Computed values

formula & symmetry & method & theoretical band gap [eV] \\
\hline
PdSeICl & P-1 & r²SCAN+rVV10 & 0.74 \\